Computed values

- P4mm PbTiO3(100) on Fm-3m ThO2(111): r2SCAN+rVV10 with HSE06 band edges VBO (PbTiO3 relative to ThO2) 1.20 eV, CBO (PbTiO3 relative to ThO2) -1.97 eV
- amorphous Sc0.9Ti0.1O1.55 on GaN: r2SCAN with hybrid band edges (remark: a learned potential made the glass) hole barrier height 1.058 eV
- crystalline Zr3HfN4/a-HfO2, interfacial oxygen 7 nm⁻²: r²SCAN (remark: a learned potential made the glass; this method failed its lab check) effective work function of the metal on the dielectric 4.655 eV
- Pm-3m ZrIr3(111) on P3121 Se(10-10): r2SCAN+rVV10 shortest nearest-neighbour distance across the interface 2.36 Å, interface dipole Δ -0.47 eV
- ScSb on GaN(000-1): r2SCAN with HSE06 band edges (remark: this method failed its lab check) electron injection barrier 0.57 eV, hole injection barrier 2.58 eV
- tetragonal BaHCl(001)/orthorhombic LaBO3(101) junction: r2SCAN+rVV10 work of separation 0.42 J/m^2, shortest nearest-neighbour distance across the interface 2.74 Å, interface dipole Δ 0.75 eV
- RuB2/SiGe(100) metal-semiconductor junction: r²SCAN specific interface energy γ_i 1.19 J/m^2
- orthorhombic YGe3(001)/cubic BAs(111)B junction: r2SCAN+rVV10 shortest nearest-neighbour distance across the interface 2.00 Å, interface dipole Δ -1.14 eV
- cubic GaSb(110)/tetragonal CdSnAs2(110) junction: r2SCAN+rVV10 work of separation 1.37 J/m^2, smallest atom-to-atom distance between the two slabs 2.42 Å, interface dipole Δ -0.07 eV
- TiNi2Ga on SiGe(110): r²SCAN specific interface energy γ_i 0.59 J/m^2
- hexagonal YSi2(10-11)/tetragonal AgTcO4(001) junction: r2SCAN+rVV10 shortest nearest-neighbour distance across the interface 1.65 Å, interface dipole Δ -1.51 eV
- Rh2Si/CdSe(0001) metal-semiconductor junction: r²SCAN specific interface energy γ_i 1.14 J/m^2
- TiN(001) on a Ta2O5(110) substrate: r2SCAN+rVV10 interface distance d_int 2.03 Å
- tetragonal TbVO4(110)/4H SiC(10-10) junction: r2SCAN+rVV10 work of separation 1.89 J/m^2, shortest nearest-neighbour distance across the interface 1.64 Å, interface dipole Δ -0.40 eV
- Pm-3m BaNbO3(110) on Pnma LaFeO3(100): r2SCAN+rVV10 with HSE06 band edges (remark: this method failed a lab check: a barrier's change between two metals on one substrate) electron injection barrier 0.92 eV, hole injection barrier 2.74 eV
- substitutional W on the Ni site at the NiSi(100)/Si(111) interface, 1.3×10¹⁴ cm⁻²: r²SCAN (remark: an idealized interface; this method failed its lab check) n-type Schottky barrier Φ_Bn 0.27 eV, φ_B,p 0.50 eV
- cubic ScRh3(111)/rhombohedral Sb2Te2Se(0001) junction: r2SCAN+rVV10 (remark: this method failed a lab check: work of separation) work of separation 1.80 J/m^2
- Mo in Ir at 600 K: r²SCAN grain boundary segregation free energy -0.175 eV, lowest site segregation energy ΔE_seg -0.265 eV, volume change per solute atom 0.949 Å3
- Zr2Co/6H-SiC(0001) metal-semiconductor junction: r2SCAN with HSE06 band edges (remark: this method failed its lab check) electron injection barrier 0.77 eV, hole injection barrier 2.13 eV
- AlAs1−xSbx (x = 0.375)/In0.875Al0.125As0.75P0.25 interface, coherently strained to (001)-oriented InP: HSE06 + spin-orbit coupling CBO (In0.875Al0.125As0.75P0.25 relative to AlAs0.625Sb0.375) -0.703 eV, VBO (AlAs0.625Sb0.375 relative to In0.875Al0.125As0.75P0.25) 0.018 eV, calculated energy gap of AlAs0.625Sb0.375 1.523 eV, calculated energy gap of In0.875Al0.125As0.75P0.25 0.838 eV
- TiNi/diamond(110) metal-semiconductor junction: r²SCAN specific interface energy γ_i 2.96 J/m^2
- V3Rh on GaN(0001): r2SCAN with HSE06 band edges (remark: this method failed its lab check) electron injection barrier 0.09 eV, hole injection barrier 3.07 eV
- PtSSe on MoTe2: r2SCAN+rVV10 with HSE06 band edges (remark: this method failed a lab check: barrier for holes) VBO (MoTe2 relative to PtSSe) 0.867 eV
- 4H-SiC channel with an a-Nd0.7Y0.3O1.5 dielectric: r2SCAN with hybrid band edges (remark: a learned potential made the glass; this method failed a lab check: barrier for electrons; 4f levels left out) electron barrier height -0.101 eV
- InxGa1−xAs (x = 0.0625)/In0.0625Ga0.9375As0.6875Sb0.3125 interface, coherently strained to (001)-oriented GaAs: HSE06 + spin-orbit coupling CBO (In0.0625Ga0.9375As0.6875Sb0.3125 relative to In0.0625Ga0.9375As) 0.101 eV, VBO (In0.0625Ga0.9375As relative to In0.0625Ga0.9375As0.6875Sb0.3125) -0.474 eV, calculated energy gap of In0.0625Ga0.9375As 1.191 eV, calculated energy gap of In0.0625Ga0.9375As0.6875Sb0.3125 0.819 eV
- trigonal BaMg2Bi2(0001)/rhombohedral Al2O3(0001) junction: r2SCAN+rVV10 with HSE06 band edges VBO (BaMg2Bi2 relative to Al2O3) 4.95 eV, CBO (BaMg2Bi2 relative to Al2O3) -2.67 eV
- trigonal TiS2(0001)/cubic TbNiSb(110) junction: r2SCAN+rVV10 work of separation 1.31 J/m^2, shortest nearest-neighbour distance across the interface 2.27 Å, interface dipole Δ 2.30 eV
- tetragonal AgGaSe2(110)/tetragonal AlInP2(100) [zincblende (110)] junction, fit 2: r2SCAN+rVV10 work of separation 0.68 J/m^2, smallest atom-to-atom distance between the two slabs 2.30 Å, interface dipole Δ 0.11 eV
- cubic Ti3AlN(110) on top of cubic CuBr(110): r2SCAN+rVV10 with HSE06 band edges (remark: this method failed a lab check: a barrier's change between two metals on one substrate) electron injection barrier 0.07 eV, hole injection barrier 2.12 eV
- CuTe/Si(110) metal-semiconductor junction: r²SCAN specific interface energy γ_i 0.92 J/m^2
- Fm-3m Co2FeAl(111) on Fddd RuAl2(001): r2SCAN+rVV10 with HSE06 band edges (remark: this method failed a lab check: a barrier's change between two metals on one substrate) electron injection barrier 0.84 eV, hole injection barrier -0.25 eV
- Ag(001) on a BP(110) substrate: r2SCAN+rVV10 with HSE06 band edges electron injection barrier 1.26 eV